B4Nb3Ti (space group #25) by HSE06 -> DOS within ~0.4 eV of EF 0.216 states/eV per atom